Computed values

[r2SCAN+rVV10] shorted metal-ferroelectric-metal structure of Pca2_1 HfO2(001) with Mo(110) as top and bottom electrodes, single-domain ferroelectric 6 cation planes thick, misfit taken up by straining bcc Mo, abrupt interfaces, taking P = 0 for cubic fluorite (remark: this method missed its lab check; the film is so thin that its interfaces distort its middle; includes any change in the interface's bonding): electron barrier with polarization pointing away from the electrode minus that with it pointing toward the electrode = -0.19 eV, n-type SBH difference between polarization states (away from minus toward the electrode, scaled to large film thickness) = -0.18 eV, eff. screening length = -0.015 angstrom
[DFT (r2SCAN)] hexagonal Hf5Ir3 (space group P6_3/mcm, no. 193), geometry optimized at the r²SCAN level: Sharvin conductance per unit area through the (0001) plane = 0.445 ×10¹⁵ S/m², Sharvin conductance per unit area through the (10-10) plane = 0.275 ×10¹⁵ S/m², Sharvin conductance per unit area through the (11-20) plane = 0.274 ×10¹⁵ S/m², Sharvin conductance per unit area through the (10-11) plane = 0.409 ×10¹⁵ S/m²
[HSE06 on r2SCAN geometries] Ga-Zn-O in the amorphous phase (Ga:Zn at. ratio 1:2), O vacancy (charge +1; the missing O was bonded to 1 Ga and 2 Zn; nearest metals Zn at 1.4 Å, Ga at 1.8 Å, Zn at 3.0 Å, Zn at 3.3 Å and Ga at 3.4 Å) (remark: not checked against measurements; a learned potential made the glass; this form is never the stable one in HSE06): standard deviation of the complete electron paramagnetic resonance line shape from hyperfine coupling to indium, gallium and hydrogen nuclei = 79.8 mT, rms width of the whole ESR spectrum from In, Ga and H hyperfine coupling with the dominant nucleus omitted = 0.7 mT, participation ratio (PR) of the spin density as a fraction of a roughly 160-atom cell = 0.035
[r2SCAN+rVV10//rev-vdW-DF2] NH2 adsorbed on Mo(110) precovered with 1.8 CH2CHCH2 per nm², 1.12 nm² cell (remark: the same calculation in rev-vdW-DF2 missed its lab check on clean surfaces): formation energy w.r.t. NH3(g) + H2(g) = -1.28 eV, E_ads − E_ads(clean surface), positive if weaker = 0.02 eV
[hybrid DFT (HSE06)] L12 HfRh3, geometry optimized at the r²SCAN level: ρ₀ × λ, isotropic constant electron mean free path = 8.06 ×10⁻¹⁶ Ω m²
[LAK on r2SCAN geometries] amorphous 1:3:6 indium-gallium-zinc oxide, Zn atom (neighbours O at 1.87 and 1.90 Å; nearest metal Zn at 2.90 Å; 1.74 Å from the defect) with the most spin in its sphere at an O vacancy (charge +1; the missing O was bonded to 1 Ga and 3 Zn; nearest metals Zn at 1.7 Å, Zn at 2.0 Å, Zn at 2.6 Å, Ga at 2.7 Å and Ga at 3.4 Å) (remark: not checked against measurements; a learned potential made the glass; the isotropic part lacks core polarization; this form is never the stable one in HSE06): ⁶⁷Zn isotropic hyperfine parameter A_iso = 503 MHz, smallest-magnitude ⁶⁷Zn A-tensor principal component = 492 MHz, intermediate-magnitude principal value of the ⁶⁷Zn hyperfine tensor = 493 MHz, ⁶⁷Zn hyperfine tensor eigenvalue of greatest magnitude = 524 MHz
[r2SCAN+rVV10] MeCHO adsorbed on Si(100)-(2×1), with one OH and one H on each dimer, and every OH on the same side of the row, coverage 0.85 per nm², reacted: its O on 1 Si, 1 of its C on 1 Si, inserted into a surface bond, and in the surface 1 Si-Si bond opened (remark: not checked against measurements; other products may be lower): reactive adsorption energy from the gas (negative if exothermic) = -1.79 eV
[LAK ΔSCF on r2SCAN geometries] amorphous Ta2O5 film with TiN(001) top and bottom electrodes, O atom (bonded to 1 Ta at 1.72 Å; 4.0 Å into the amorphous Ta2O5 from the electrode's outer plane) in a stack (remark: atoms' shifts narrowly missed their lab check; one small model of the interface; the oxide's binding energies are probably too high): O 1s core-electron binding energy (CEBE) from the Fermi level, with one-line calibration to experiment = 530.24 eV
[DFT (LDA)] Ga-doped m-Hf0.5Zr0.5O2 (P21/c), 18.8 cat% Ga, with 4.69% compensating O vacancies, zero pressure, one Hf13Zr13Ga6O61 SQS (remark: not checked against measurements): min(apc, bpc, cpc) = 5.041 angstrom, bpc (apc ≤ bpc ≤ cpc) = 5.088 angstrom, longest pseudocubic axis = 5.216 angstrom
[DFT (r2SCAN)] InAs (space group F-43m) doped with 6.6×10²⁰ cm⁻³ C occupying 3.7% of the In sublattice, r2SCAN+rVV10 cell dimensions of the dopant-free crystal, periodic dopants in the neutral charge state, local point group -43m (remark: not checked against measurements): mean radius R1 of the first coordination shell of C = 2.163 angstrom, C displacement from the substitutional site = 0.00 angstrom, mean NN distance dNN of the replaced atom (undoped host) = 2.634 angstrom
[binary-encounter-Bethe (BEB) theory on Hartree-Fock orbitals with an ωB97M-V threshold] gaseous PCl2(SH), name: dichloro(sulfanyl)phosphine (remark: not checked against measurements): Maxwell-averaged electron ionisation rate coefficient ⟨σv⟩ at Te = 2 eV = 3.1e-16 m³/s, Maxwell-averaged electron ionisation rate coefficient ⟨σv⟩ at Te = 3 eV = 2.7e-15 m³/s, Maxwell-averaged electron ionisation rate coefficient ⟨σv⟩ at Te = 5 eV = 1.8e-14 m³/s, Maxwell-averaged electron ionisation rate coefficient ⟨σv⟩ at Te = 10 eV = 9.4e-14 m³/s
[B2GP-PLYP-D3(BJ)//ωB97X-D3(BJ)] the gas-phase dissociative ionization e⁻ + SiCpH3 → SiH3⁺ + Cp + 2 e⁻ (remark: not checked against measurements): thermodynamic threshold energy at 0 K = 11.01 eV
[B2GP-PLYP-D3(BJ)//ωB97X-D3(BJ)] gas-phase dissociative ionization e⁻ + SnMe(OH) → Sn(OH)⁺ + CH3 + 2 e⁻ (remark: not checked against measurements): thermodynamic threshold energy at 0 K = 9.08 eV
[r2SCAN on HSE06 geometries] monoclinic IGZO (space group P2/m, no. 10), (Mg_{Zn} + F_{i}) complex, Ga and Zn ordered in rows, charge 0, spin 1/2, about C1 symmetry, nucleus: O with 1 Ga at 1.81 Å, 1 Zn at 2.08 Å and 1 Mg at 2.18 Å, with the most spin (remark: a lower, rearranged state exists): e²qQ/h for ¹⁷O = -8.52 MHz, net spin within the atom's Voronoi cell = 0.576 electrons
[DFT (r2SCAN)] monoclinic HfO2 (space group P21/c), interstitial Ir, net spin 1 μB at charge +2 and 0 μB at charge +1 (remark: the host also self-traps holes; such barriers missed their lab check, and real ones can be far lower): hole capture barrier from Marcus theory (initial charge state +1) = 0.14 eV
[HISS] N on O's site in amorphous In-Ga-Zn oxide (In:Ga:Zn = 2:1:3), at an O site originally bonded to In at 2.19 Å, In at 2.22 Å, In at 2.23 Å, In at 2.25 Å (remark: a learned potential made the glass; not checked against measurements, and a related check on crystals missed; a single hole may be bound too weakly; one site in one model; includes a lasting rearrangement of the glass): (+/0) thermodynamic transition level below the conduction band edge = 1.26 eV, (0/-) thermodynamic transition level below the conduction band edge = 1.06 eV, (+/0) thermodynamic transition level above the valence band edge = 2.05 eV, (0/-) thermodynamic transition level above the valence band edge = 2.25 eV